Computed values

Within a learned potential (on structures that it relaxed and DFT didn't), FeTi2O5 in C2/c (ion: Cu, by: interstitial, directions: 1) is found to have a migration barrier for interstitial Cu along the easiest path, by a learned potential of 0.669 eV.